First-principles data

Cu3Ti2Ta2O12 [#12]
functional: r2SCAN
mean electron mass: 1.80 electron masses